orthorhombic WPt5 (No. 65) | HSE (remark: doubtful: it includes the strain energy of another functional's geometry) | formation energy -0.25 eV/atom
InSnSe3 (P-31m) | mBEEF (remark: doubtful: it includes the strain energy of another functional's geometry) | formation energy -0.36 eV/atom